PBEsol gives Ca2S2Se2Si (#9) a hole mass (harmonic mean over directions) of 1.234 m_e, a shear modulus (Hill average) of 20.21 GPa, a Young's modulus (Hill average) of 51.65 GPa, a highest zone-centre vibration of the computed cell of 524.8 cm⁻¹, an energy of mixing from Ca2SiS4 and Ca2SiSe4 in the Ama2 structure of -5.008 meV/atom and a Poisson's ratio (Hill average) of 0.278.
PBEsol predicts that inverse Heusler FeGaMn2 (#216) (remark: doubtful) has a density of states within about 0.2 eV of the Fermi level of 0.972 states/eV per atom, a mean Fermi velocity of 1.333 10⁵ m/s, a spin polarisation near the Fermi level of 88.63 %, a shear modulus (Hill average) of 72.98 GPa, a Young's modulus (Hill average) of 193.6 GPa and an elastic constant C11 of 224.6 GPa.
r2SCAN gives barium cadmium tungsten oxide (Ba2CdWO6) (#87) a formation energy of -2.64 eV per atom.
rev-vdW-DF2 gives tin sulfide (SnS2) (#166) (+0.8% biaxial strain in the (0001) plane) an energy relative to the unstrained cell of 1.207 meV/atom and a mean in-plane stress, positive in tension of 1.025 GPa.
r2SCAN gives FeCoNi2 (P4/mmm) a density of states within about 0.4 eV of the Fermi level of 0.583 states/eV per atom, a spin polarisation near the Fermi level of -55.67 % and a largest spin moment on one atom of 3.057 μB.
r2SCAN+D4 gives BrCs4H3 (#47) (remark: doubtful) a hole mass (harmonic mean over directions) of 0.973 m_e.
PBEsol predicts that RbLiZnS2 (I-4m2) (remark: without LO-TO splitting) has a highest zone-center phonon frequency of 426 cm⁻¹.
HSE06 gives ZnCdSn2P3As (P1) (-1% biaxial strain in the (001) plane) a lattice constant a of 5.778 Å, a lattice constant b of 5.798 Å, a lattice constant c of 7.134 Å, a density of 4.933 g/cm³, a mean distance to the nearest neighbour of 2.460 Å and a shortest distance from Cd to its first shell of neighbours of 2.551 Å.
LDA predicts that IrAgCu2 (P4/mmm) has an elastic Debye temperature of 300.2 K.
LDA gives TeS2 (R-3m) (-3% biaxial strain in the (0001) plane) a lowest optical phonon at the zone centre (negative if imaginary) of 124.2 cm⁻¹.
r2SCAN gives AsGaIn3P3 (#8) (on the lattice of In3GaP3Sb) a mean distance to the nearest neighbour of 2.526 Å and a mean distance from the As site to its 4 nearest neighbours of 2.642 Å.
HSE06 predicts that Sb2SnTe4 (#166) (-1.5% uniaxial strain along [1-100], other dimensions held) has a theoretical smallest direct gap of 0.482 eV.